Computed values

r²SCAN+rVV10 on rev-vdW-DF2 geometries gives an ordered monolayer of the thiol C12H26S (R-SH → RS* + ½ H2, R = dodecyl) on unmodified nickel (111) (3.85 molecules per nm², 1 per cell) (remark: not checked against measurements; uncertain by about 0.2 μB) a change in slab spin moment due to the molecular overlayer (ferromagnetic state) of -0.3 μB per molecule.
r²SCAN predicts that boron substituting for oxygen in rhombohedral indium gallium zinc oxide (space group R3m) (ordered model, (3 Ga + 1 Zn)-coordinated O site, charge +3, B relaxed off the site, like an interstitial beside a vacancy) (remark: its structure depends on the supercell's size) has an off-center displacement of B of 2.55 angstrom.